Formula; Symmetry; System; Functional; Surface energy [J/m2]
ordered Ga0.2Al0.8As(100) surface; Imm2, orthorhombic; 8.0 Å thick film; SevenNet-0 (machine-learned potential); 0.57